First-principles data

hexagonal Co₃SiV₂ (space group P6₃/mmc) by r2SCAN meta-GGA → field gradient Vzz (V) -0.85 ×10²¹ V/m², field gradient's asymmetry (V) 0.00, quadrupole coupling size (V) 1.07 MHz, highest NQR line (V) 0.230 MHz, field gradient Vzz (Co) 4.95 ×10²¹ V/m², field gradient's asymmetry (Co) 0.41
cubic AlH₆Rb₃ (space group Fm3̄m) by r2SCAN meta-GGA → field gradient Vzz (Al) 0.00 ×10²¹ V/m², field gradient Vzz (H) 0.65 ×10²¹ V/m², field gradient's asymmetry (H) 0.00, quadrupole coupling size (H) 0.045 MHz, highest NQR line (H) 0.034 MHz